Crystal; Case; Theory; Spin density integrated over the atom's Voronoi cell [electrons]
elemental silicon-I; Te–vacancy complex (TeSi–VSi), charge -1, spin 1/2, about Cs symmetry, nucleus: Si with 3 Si at 2.35 to 2.36 Å and 1 Te at 2.62 Å, 4.52 Å from the atom with the most spin, mean of 2 alike; PBEsol on HSE06 geometries; 0.021